Formula & Symmetry & System & Theory & Remark & Ionization potential (IP) [eV] & experiment \\
\hline
Sr$_2$YGaTe$_5$ & Cmc2$_1$ & (1 0 0) surface, terminated by a half-occupied layer of Sr$_2$YGaTe$_5$ over Sr$_2$YGaTe$_5$, from the bulk band edges & r2SCAN+rVV10 & - & 4.85 & - \\
Ag2MgTiSe4 & I-4 & (001) surface, ending in half a plane of AgMg over 2 Se, from the bulk band edges & hybrid DFT (HSE06) & - & 6.93 & - \\
Ba3Se4I2 & C2/c & (11-1) surface, ending in I over Ba, from the bulk band edges & r2SCAN+rVV10 & - & 4.96 & - \\
olivine-type NaHoGeO$_4$ & - & (1 0 1) surface, terminated by a half-occupied layer of Na over 3 O, from the bulk band edges & DFT (r2SCAN) & 4f levels left out & 5.51 & - \\
ordered Sn$_{0.25}$Ge$_{0.75}$O$_2$ & Immm & (0 1 0) surface, terminated by 2 O over SnGe$_3$O$_4$, from the bulk band edges & hybrid DFT (HSE06) & - & 9.28 & - \\
SrAl$_2$SiO$_3$N$_2$ & P2$_1$2$_1$2$_1$ & (0 1 1) surface, terminated by O over SrO, from the bulk band edges & DFT (r2SCAN) & - & 5.68 & - \\
Al$_2$GeO$_5$ & Pnnm & (1 1 0) surface, terminated by 2 O over a half-occupied layer of Al$_2$Ge$_2$O$_2$ and O, from the bulk band edges & DFT (r2SCAN) & - & 9.53 & - \\
PbAl2O4 & Ama2 & (100) surface, ending in half a plane of PbO over AlO, from the bulk band edges & DFT (r2SCAN) & - & 7.09 & - \\
CaLaAl3O7 & P21 & (100) surface, ending in half a plane of La over Ca, from the bulk band edges & hybrid DFT (HSE06) & - & 4.17 & - \\
AgNi(CO3)2 & C2/c & (110) surface, ending in half a plane of O over half a plane of O and C, from the bulk band edges & hybrid DFT (HSE06) & - & 7.96 & - \\
Ba2GdCl7 & P21/c & (010) surface, ending in Cl over Gd, from the bulk band edges & hybrid DFT (HSE06) & - & 8.19 & - \\
SmOCl & P4/nmm & (001) surface, ending in Cl over Sm, from the bulk band edges & hybrid DFT (HSE06) & 4f levels left out & 8.26 & - \\
Cu$_2$InAlSe$_3$S & P1 & (0 1 0) surface, terminated by Cu over Se, from the bulk band edges & hybrid DFT (HSE06) & - & 5.82 & - \\
beta-TeO$_3$ & - & (0001) surface, terminated by a half-occupied layer of O over Te, from the bulk band edges & DFT (r2SCAN) & - & 9.06 & - \\
BiSb3Te6 & R3m & (0001) surface, ending in Te over Sb, Te and Bi, from the bulk band edges & hybrid DFT (HSE06) & - & 4.80 & - \\
ordered CdTe$_{0.75}$S$_{0.25}$ & Pmn2$_1$ & (0 1 0) surface, terminated by Cd over Te, from the bulk band edges & r2SCAN+rVV10 & - & 5.67 & - \\
Ti2Mn2CoIrSi2 & P-4m2 & (101) surface, ending in 2 Mn over 2 Si, from the bulk band edges & hybrid DFT (HSE06) & - & 3.47 & - \\
altaite (PbTe) & - & (2 1 0) surface, terminated by PbTe over PbTe, from the bulk band edges & hybrid DFT (HSE06) & - & 4.83 & PbTe (Fm-3m): ionisation energy = 4.9 eV (photoemission threshold) \\
BaMg$_2$Bi$_2$ & I4/mmm & (1 0 1) surface, terminated by Bi over Mg, from the bulk band edges & r2SCAN+rVV10 & - & 4.33 & - \\
Pd2P2O7 & C2/c & (001) surface, ending in half a plane of Pd over 2 O, from the bulk band edges & DFT (r2SCAN) & - & 7.16 & - \\
Ba$_3$Sn$_2$P$_4$ & P2$_1$/c & (1 0 0) surface, terminated by Ba (out of BaSn) over a half-occupied layer of P, a half-occupied layer of P, Sn, 2 Ba, Sn (out of BaSn) and P, from the bulk band edges & hybrid DFT (HSE06) & The ionisation energy lies outside the usual range, so it may be wrong & 1.78 & - \\
Cu$_2$CdSnTe$_3$S & Cm & (1 1 $\bar{1}$) surface, terminated by a half-occupied layer of Cd over S, from the bulk band edges & r2SCAN+rVV10 & - & 5.17 & - \\
NaNiF3 & Pnma & (010) surface, ending in NaF over F, from the bulk band edges & hybrid DFT (HSE06) & - & 7.26 & - \\
BaCuSi$_2$O$_6$ & I4/mmm & (0 0 1) surface, terminated by a half-occupied layer of Ba over CuO$_4$, from the bulk band edges & hybrid DFT (HSE06) & - & 4.65 & - \\
Bi$_2$SeS$_2$ & Immm & (1 0 1) surface, terminated by Bi over S, from the bulk band edges & hybrid DFT (HSE06) & - & 5.04 & - \\
Na14Mn2O9 & P-3 & (0001) surface, ending in 3 Na over 3 O, from the bulk band edges & r2SCAN+U & - & 2.23 & - \\
Ca3MgTe4 & P4/mmm & (001) surface, ending in MgTe over CaTe, from the bulk band edges & r2SCAN+rVV10 & - & 5.54 & - \\
Ba$_2$SrCaSe$_4$ & P2/m & (1 0 $\bar{1}$) surface, terminated by BaCaSe$_2$ over Se, from the bulk band edges & hybrid DFT (HSE06) & - & 5.09 & - \\
Ru2Si3 & Pbcn & (100) surface, ending in Si over 2 Ru, from the bulk band edges & DFT (r2SCAN) & - & 5.00 & - \\
Cs$_2$P$_3$ & Fmmm & (1 1 0) surface, terminated by Cs over 2 P, from the bulk band edges & r2SCAN+rVV10 & - & 2.71 & - \\
BaAgSeF & P4/nmm & (1 0 1) surface, terminated by Se over AgF, from the bulk band edges & DFT (r2SCAN) & - & 4.98 & - \\
Zn$_2$SnSiAs$_4$ & I$\bar{4}$ & (1 1 0) surface, terminated by ZnSnAs$_2$ over As, from the bulk band edges & hybrid DFT (HSE06) & - & 5.27 & - \\